DFT results

orthorhombic Ga2AlAsSb2 (space group Imm2, #44)
functional: GGA-PBEsol
formation energy: -0.19 eV per atom

monoclinic CaClI (space group C2/m, #12), uniaxial ε_[001] = +3%, ε_⊥ = 0
functional: GW (G0W0 from HSE06)
theoretical band gap: 6.63 eV

trigonal Hf2SnS3Se3 (space group P3m1, #156)
functional: rVV10
shear modulus (Hill average): 22.44 GPa
Young's modulus (Hill average): 55.93 GPa
elastic constant C11: 116.3 GPa
elastic constant C12: 27.97 GPa
elastic constant C13: 12.83 GPa

cubic ordered ScRhTe0.25S0.75 (space group P-43m, #215)
functional: r2SCAN+D3(BJ)-ATM
energy of mixing from ScRhTe and ScRhS in the F-43m structure: 40.68 meV/atom

Hf3Rh2Cu (space group P4/mmm)
functional: optB86b-vdW
theoretical band gap: 0.00 eV

orthorhombic Ir2CdAl (space group Cmmm, #65)
functional: r2SCAN+SOC
volume: 15.0 Å³ per atom

rhombohedral Ga5B3P8 (space group R3m, #160), with the lattice vectors of Ga5B3As8
functional: GW (G0W0 from PBE)
theoretical band gap: 1.38 eV

cubic Cs2TiTeO6 (space group Fm-3m, #225)
functional: mBJ
onset of strong absorption (10 per μm): 2.558 eV
reflectance at 589 nm: 22.66 %
refractive index at 589 nm: 2.803
extinction coefficient at 589 nm: 0.185
refractive index at 193 nm: 1.838
extinction coefficient at 193 nm: 0.934